First-principles data

formula	case	method	remark	isotropic aggregate bulk modulus, (KV + KR)/2 [GPa]	polycrystalline shear modulus in the Hill approximation [GPa]
Hf0.75Zr0.25O2:La (6.25 cat%) in the monoclinic P21/c phase with compensating V_O on 1.56% of sites	stress-free, Hf23Zr7La2O63 SQS supercell, one configuration	r²SCAN+rVV10	not checked against measurements	164	94
Ga-doped polar orthorhombic Hf0.75Zr0.25O2 (Pca2₁) with Ga on 6.25% of cation sites and charge-compensating vacancies on 1.56% of O sites	stress-free, Hf23Zr7Ga2O63 SQS supercell, one configuration	HSE06 hybrid DFT	not checked against measurements	197	97
polar orthorhombic (Pca21) ZrO2 with La on 6.25% of the cation sites, Ce on 3.12% of the cation sites and compensating vacancies on 1.56% of the O sites	stress-free, one quasi-random Zr29La2CeO63 cell	GGA-PBEsol	not checked against measurements	195	89
tetragonal (P42/nmc) ZrO2 with Al on 6.25% of the cation sites and compensating vacancies on 1.56% of the O sites, with the dopants filling adjacent cation planes in turn, normal to the polar phase's b axis	stress-free, Zr30Al2O63 cell	r²SCAN+rVV10	not checked against measurements	199	73
HfO2 (polar orthorhombic, No. 29) doped with Sc on 6.25% of cation sites and F on 3.12% of anion sites	stress-free, Hf30Sc2O62F2 SQS supercell, one configuration	GGA-PBEsol	not checked against measurements	216	110
ZrO2:(Al,Ta) in the polar Pca2₁ phase, on 3.12% and 3.12% of cation sites respectively	stress-free, Zr30AlTaO64 SQS supercell, one configuration	GGA-PBEsol	not checked against measurements	200	100
ZrO2:(La,Nb) in the polar Pca2₁ phase, on 3.12% and 3.12% of cation sites respectively	stress-free, Zr30LaNbO64 SQS supercell, one configuration	GGA-PBEsol	not checked against measurements	199	99
Hf0.5Zr0.5O2 (polar orthorhombic, Pca2_1) co-doped with Y on 3.12% and Ga on 3.12% of cation sites, with charge-compensating vacancies on 1.56% of the O sublattice	stress-free, Hf15Zr15YGaO63 SQS supercell, one configuration	r²SCAN+rVV10	not checked against measurements	214	102
polar orthorhombic (Pca21) Hf0.5Zr0.5O2 with La on 6.25% of the cation sites and F on 3.12% of the anion sites	stress-free, one quasi-random Hf15Zr15La2O62F2 cell	GGA-PBEsol	not checked against measurements	203	97
tetragonal (P42/nmc) Hf0.5Zr0.5O2 with Lu on 12.5% of the cation sites and Nb on 12.5% of the cation sites	stress-free, one quasi-random Hf12Zr12Lu4Nb4O64 cell	r²SCAN+rVV10	not checked against measurements	198	64
Pca21-phase HfO2 containing Ce on 12.5% of the cation sites, the dopants grouped on adjacent sites	σ = 0, Hf28Ce4O64 supercell	r²SCAN+rVV10	not checked against measurements	220	109
monoclinic (P21/c) ZrO2 with La on 12.5% of the cation sites and compensating vacancies on 3.12% of the O sites, with the dopants clustered on neighbouring sites	σ = 0, Zr28La4O62 supercell	r²SCAN+rVV10	not checked against measurements; a more distorted form of the stress-free monoclinic phase is lower	166	75
ZrO2:(Al,V) in the polar Pca2₁ phase, on 9.38% and 9.38% of cation sites respectively	stress-free, Zr26Al3V3O64 SQS supercell, one configuration	GGA-PBEsol	not checked against measurements; uncertain, as one strain is very soft	162	71
monoclinic (P21/c) ZrO2 with S on 3.12% of the anion sites	σ = 0, Zr32O62S2 supercell	r²SCAN+rVV10	not checked against measurements	173	93
Nd-doped polar orthorhombic HfO2 (Pca2₁) with Nd on 18.8% of cation sites and charge-compensating vacancies on 4.69% of O sites	stress-free, Hf26Nd6O61 SQS supercell, one configuration	r²SCAN+rVV10	not checked against measurements; the polar phase is strongly distorted	207	92
oxygen-deficient m-HfO2, S.G. P21/c, 3.12% of the oxygen sublattice vacant without charge compensation	σ = 0, Hf32O62 supercell	r²SCAN+rVV10	not checked against measurements	185	101
In-doped polar orthorhombic Hf0.5Zr0.5O2 (Pca2₁) with In on 18.8% of cation sites and charge-compensating vacancies on 4.69% of O sites	stress-free, Hf13Zr13In6O61 SQS supercell, one configuration	HSE06 hybrid DFT	not checked against measurements; the polar phase is strongly distorted; a more distorted form of the stress-free polar phase is lower	200	81
Pca2₁ ZrO2 with an uncompensated oxygen-vacancy concentration of 3.12% of the O sublattice	σ = 0, Zr32O62 supercell	GGA-PBEsol	not checked against measurements	198	101
Zr-doped m-HfO2 (P21/c), 75 cat% Zr	stress-free, Zr24Hf8O64 SQS supercell, one configuration	r²SCAN+rVV10	not checked against measurements	175	96
Hf0.5Zr0.5O2:Ce (Pca2₁, Ce on 9.38% of cation sites)	stress-free, Zr15Hf14Ce3O64 SQS supercell, one configuration	HSE06 hybrid DFT	not checked against measurements	210	105
Ba-doped polar orthorhombic HfO2 (Pca2₁) with Ba on 6.25% of cation sites and charge-compensating vacancies on 3.12% of O sites	stress-free, Hf30Ba2O62 SQS supercell, one configuration	DFT-LDA	not checked against measurements	201	103
Hf0.5Zr0.5O2 (polar orthorhombic, Pca2_1) co-doped with Gd on 3.12% and Sc on 3.12% of cation sites, with charge-compensating vacancies on 1.56% of the O sublattice	stress-free, Hf15Zr15GdScO63 SQS supercell, one configuration	r²SCAN+rVV10	not checked against measurements	215	106
polar orthorhombic (Pca21) Hf0.5Zr0.5O2 with Mn on 9.38% of the cation sites and compensating vacancies on 4.69% of the O sites	stress-free, one quasi-random Zr15Hf14Mn3O61 cell	HSE06 hybrid DFT	not checked against measurements	191	84
Nd-doped polar orthorhombic ZrO2 (Pca2₁) with Nd on 6.25% of cation sites and charge-compensating vacancies on 1.56% of O sites	stress-free, Zr30Nd2O63 SQS supercell, one configuration	HSE06 hybrid DFT	not checked against measurements	195	97
polar orthorhombic (Pca21) Hf0.5Zr0.5O2 with Mo on 12.5% of the cation sites and compensating vacancies on 6.25% of the cation sites	stress-free, one quasi-random Zr14Hf12Mo4O64 cell	r²SCAN+rVV10	not checked against measurements; uncertain, as one strain is very soft	138	58
Hf0.5Zr0.5O2:(Gd,Ta) in the polar Pca2₁ phase, on 12.5% and 12.5% of cation sites respectively	stress-free, Hf12Zr12Gd4Ta4O64 SQS supercell, one configuration	r²SCAN+rVV10	not checked against measurements	199	104
tetragonal (P42/nmc) HfO2 with Al on 6.25% of the cation sites and compensating vacancies on 1.56% of the O sites	stress-free, one quasi-random Hf30Al2O63 cell	r²SCAN+rVV10	not checked against measurements; the tetragonal cell is distorted, and is tetragonal only on average	220	81
ZrO2:Sn (Pca2₁, Sn on 18.8% of cation sites)	stress-free, Zr26Sn6O64 SQS supercell, one configuration	GGA-PBEsol	not checked against measurements; uncertain, as one strain is very soft	147	89
polar orthorhombic (space group No. 29) HfO2 with Zr on 50% of cation sites, the dopants arranged to fill adjacent cation planes normal to c in turn	σ = 0, Hf16Zr16O64 supercell	HSE06 hybrid DFT	not checked against measurements	216	115
P42/nmc ZrO2 containing 6.25 cation% Sc, compensating O vacancies on 1.56% and further uncompensated O vacancies on 1.56% of the O sites	stress-free, Zr30Sc2O62 SQS supercell, one configuration	r²SCAN+rVV10	not checked against measurements	190	72
(In, Nb) co-doped monoclinic HfO2 (P21/c) with 3.12% In and 3.12% Nb on the cation sites	stress-free, Hf30InNbO64 SQS supercell, one configuration	r²SCAN+rVV10	not checked against measurements	188	102
Sm-doped polar orthorhombic ZrO2 (Pca2₁) with Sm on 18.8% of cation sites and charge-compensating vacancies on 4.69% of O sites	stress-free, Zr26Sm6O61 SQS supercell, one configuration	GGA-PBEsol	not checked against measurements; the polar phase is strongly distorted	186	77